Computed values

compound; symmetry; theory; remark; net magnetic moment μ [μB per atom]
NbW3; No. 63; r2SCAN; -; 0.00
MgTaNbO6; No. 8; r²SCAN0; -; 0.00
CsSr2LaRu8As8; No. 123; r2SCAN; -; 0.00
Li4ZnN2; No. 166; r2SCAN; -; 0.00
Ba7Bi8GeCl40; No. 3; HSEsol; -; 0.00
vaterite CaCO3; No. 15; r2SCAN; -; 0.00
Ca3GeSe2S2; No. 9; r²SCAN+rVV10; -; 0.00
La3CS2; No. 139; r²SCAN+rVV10; -; 0.00
Ba7BiCu4Ir4O24; No. 1; r²SCAN+U; the magnetic order is undecided; 0.00
Ir13Al12Si16; No. 221; r2SCAN; -; 0.00
Ta11ReGe24; C222; r2SCAN; -; 0.00
NaHf4Al3C5Sb2; No. 194; r2SCAN; -; 0.00